PBEsol+DMFT gives NbFe3Ga2 (P-3m1, No. 164) a calculated energy band gap of 0.00 eV.
PBEsol+DMFT predicts that a 2D slab of ordered PdSe0.5S1.5 (Pc, No. 7) (2 layers) has a calculated energy band gap of 0.57 eV.
HISS predicts that a 2D slab of Sb2S2Te (R3m, No. 160) (2 layers) has a calculated energy band gap of 0.62 eV.
DFT-HSE06 gives CoTeO3(001) (Pnma, No. 62) (10.5 Å film) (remark: not the ground state) a calculated energy band gap of 3.97 eV.
DFT-PBEsol gives ZrMoSi(001) (Pnma, No. 62) (12.3 Å film) a calculated energy band gap of 0.00 eV.
DFT-PBEsol gives V5Se3S (Cm, No. 8) a calculated energy band gap of 0.00 eV.
DFT-PBEsol predicts that Ca2HfBiO6 (C2/m, No. 12) has a calculated energy band gap of 0.00 eV.
DFT-HSE06 gives the (100) surface of K2PtSb2 (Cmcm) (13.8 Å film) (remark: doubtful: the cells may differ in a second way, such as a distortion that only some of them made, so their differences needn't come from the stated change) a calculated energy band gap of 1.30 eV.
HSE06+D3 predicts that ScSeCl (Pmmn) has a calculated energy band gap of 2.37 eV.
DFT-HSE06 predicts that Y2PdCuAl4(010) (Amm2, No. 38) (6.4 Å film) has a calculated energy band gap of 0.00 eV.
DFT-PBEsol gives Pt5Cu(110) (P4/mmm, No. 123) (5.8 Å film) a calculated energy band gap of 0.00 eV.
DFT-r2SCAN predicts that the (010) surface of Y6Zn5Al (Cmmm) (15.0 Å film) has a calculated energy band gap of 0.00 eV.